formula, space group, theory, mean atomic volume [Å3/atom]
lithium yttrium zirconium oxide Li3Y3ZrO8, No. 21, HSE06 hybrid DFT, 13